Calculated properties

- clean tungsten (110) surface, reaction Hf(NO3)4 → HfN4O12* (with its ring open) at a full inhibitor layer of acetylacetone (enol) (bound by Hacac → C5H7O2* + ½ H2; 2.7 per nm²), 1.48 nm² supercell, gas pressure 10 Pa: transition-state theory on r²SCAN+rVV10 (remark: not checked against measurements; an upper limit; with estimated vibrations) log10 of the reaction probability at 250 °C 0.0
- clean ruthenium (0001) surface, reaction MoO2Cl2 → MoO2Cl* + Cl* at a full inhibitor layer of (dimethylamino)trimethylsilane (bound by SiMe3(NMe2) → SiC5H14N* + ½ H2; 1.9 per nm²), less one molecule per cell,, 1.57 nm² supercell, gas pressure 10 Pa: transition-state theory on rev-vdW-DF2//r²SCAN+rVV10 (remark: not checked against measurements; an upper limit; with estimated vibrations) log10 of the reaction probability at 400 °C 0.0
- gas-phase abstraction Co(tmeda)Cl2 + H → Co(tmeda)Cl + HCl, tmeda: tetramethylethylenediamine: transition-state theory with Eckart tunneling on ωB97M-V//ωB97X-D3(BJ) (remark: not checked against measurements; in ωB97M-V at 300 °C it's limited by collisions, so only an upper bound; overstated, as the saddle lies below the reactants) common logarithm of the limiting high-pressure reaction probability per collision at 100 °C 0.0, common logarithm of the limiting high-pressure reaction probability per collision at 200 °C 0.0, common logarithm of the limiting high-pressure reaction probability per collision at 300 °C 0.0, common logarithm of the limiting high-pressure reaction probability per collision at 400 °C 0.0
- pristine (100) surface of TiN, reaction [C4H9S]* + Ru(dmbd)(CO)3 → [C4H9S]Ru(dmbd)(CO)2* + CO (Ru(dmbd)(CO)3 = tricarbonyl(2,3-dimethylbutadiene)ruthenium) at a full inhibitor layer of butanethiol (bound by BuSH → C4H9S* + ½ H2; 5.6 per nm²), 1.78 nm² supercell, gas pressure 10 Pa: transition-state theory on r²SCAN+rVV10 (remark: not checked against measurements; from a constrained structure, not a true saddle; the reference layer relaxed to a lower form; with estimated vibrations) log10 of the reaction probability at 250 °C -52.7
- the gas-phase reaction HfCpCl3 + Si(CH3)(OSiH3)3 → Hf(CH3)Cl3 + Si(OSiH3)3(cyclo[CHCHCHCHCH]), second reactant: a molecular model of a methyl; surface modeled: a low-k organosilicate: transition-state theory with Eckart tunneling on ωB97M-V//ωB97X-D3(BJ) (remark: not checked against measurements; another of the model's groups binds in the highest saddle, which may lie too low; part of the path wasn't followed, so the barrier may be higher) common logarithm of the limiting high-pressure reaction probability per collision at 100 °C -40.6, common logarithm of the limiting high-pressure reaction probability per collision at 200 °C -33.8, common logarithm of the limiting high-pressure reaction probability per collision at 300 °C -29.3, common logarithm of the limiting high-pressure reaction probability per collision at 400 °C -26.1
- clean molybdenum (110) surface, reaction SiH3(NiPr2) → SiH2(NiPr2)* + H* (SiH3(NiPr2) = (diisopropylamino)silane) at a full inhibitor layer of (dimethylamino)trimethylsilane (bound by SiMe3(NMe2) → SiC5H14N* + ½ H2; 2.0 per nm²), less one molecule per cell,, 1.54 nm² supercell, gas pressure 10 Pa: transition-state theory on optB88-vdW//r²SCAN+rVV10 (remark: not checked against measurements; an upper limit; with estimated vibrations) log10 of the reaction probability at 250 °C 0.0
- gas-phase reaction SiCl(CH3)3 + cyclo[CH2SiH2CH2SiH2] → Si(CH3)3(CH2SiH2CH2SiH2Cl), second reactant: a molecular model of a carbosilane ring of two Si; surface modeled: a low-k organosilicate: transition-state theory with Eckart tunneling on ωB97M-V//ωB97X-D3(BJ) (remark: not checked against measurements; another of the model's groups binds in the highest saddle, which may lie too low) common logarithm of the limiting high-pressure reaction probability per collision at 100 °C -33.5, common logarithm of the limiting high-pressure reaction probability per collision at 200 °C -27.7, common logarithm of the limiting high-pressure reaction probability per collision at 300 °C -23.9, common logarithm of the limiting high-pressure reaction probability per collision at 400 °C -21.3
- amorphous Al2O3 with 7.2 OH/nm², reaction [C6H6N]* + Mo(NtBu)2(NMe2)2 → NMe2* + [C6H6N]Mo(NtBu)2(NMe2) (Mo(NtBu)2(NMe2)2 = bis(tert-butylimido)bis(dimethylamido)molybdenum) at a full inhibitor layer of aniline (bound by aniline + OH* → C6H6N* + H2O; 4.5 per nm²), 1.11 nm² supercell, gas pressure 10 Pa: transition-state theory on rev-vdW-DF2//r²SCAN+rVV10 (remark: not checked against measurements; a higher saddle may lie on the way; a surface atom is drawn up, over an unknown barrier; an inhibitor lifts off the surface, over an unknown barrier; from a constrained structure, not a true saddle; includes a rearrangement of the surface; one patch of a glass that a learned potential made; the slab has a lower form; the top may be a constrained point on the way into the layer; with estimated vibrations) log10 of the reaction probability at 250 °C -33.6
- gas-phase abstraction Ru(dmbd)(CO)3 + OH → Ru(CH3C(CH2)C(CH2)CH2)(CO)3 + H2O, dmbd: 2,3-dimethylbutadiene: transition-state theory with Eckart tunneling on ωB97M-V//ωB97X-D3(BJ) (remark: not checked against measurements) common logarithm of the limiting high-pressure reaction probability per collision at 100 °C -3.8, common logarithm of the limiting high-pressure reaction probability per collision at 200 °C -3.8, common logarithm of the limiting high-pressure reaction probability per collision at 300 °C -3.8, common logarithm of the limiting high-pressure reaction probability per collision at 400 °C -3.8
- Cu2O(100) with a bridging OH density of 5.6 nm⁻², as a model of the native oxide on Cu, reaction [C4H9O3P]H* + MoCl5 → [C4H9O3P]MoCl4* + HCl at a full inhibitor layer of butylphosphonic acid (bound by BuPO3H2 + OH* → PC4H10O3* + H2O; 5.6 per nm²), 1.43 nm² supercell, gas pressure 10 Pa: transition-state theory on optB88-vdW//r²SCAN+rVV10 (remark: not checked against measurements; from a constrained structure, not a true saddle; with estimated vibrations) log10 of the reaction probability at 400 °C -35.7
- gas-phase ligand exchange SiH3N(CH3)2 + Zn(C2H5)2 → SiH3CH2CH3 + Zn(N(CH3)2)(C2H5): transition-state theory with Eckart tunneling on ωB97M-V//ωB97X-D3(BJ) (remark: not checked against measurements) common logarithm of the limiting high-pressure reaction probability per collision at 100 °C -16.7, common logarithm of the limiting high-pressure reaction probability per collision at 200 °C -14.7, common logarithm of the limiting high-pressure reaction probability per collision at 300 °C -13.4, common logarithm of the limiting high-pressure reaction probability per collision at 400 °C -12.4
- the gas-phase abstraction Cu(iPr-amd) + H → Cu(CH3CH(CH3)NC(CH2)NCH(CH3)CH3) + H2, iPr-amd: N,N'-diisopropylacetamidinate: transition-state theory with Eckart tunneling on ωB97M-V//ωB97X-D3(BJ) (remark: not checked against measurements) common logarithm of the limiting high-pressure reaction probability per collision at 100 °C -6.6, common logarithm of the limiting high-pressure reaction probability per collision at 200 °C -5.8, common logarithm of the limiting high-pressure reaction probability per collision at 300 °C -5.3, common logarithm of the limiting high-pressure reaction probability per collision at 400 °C -4.8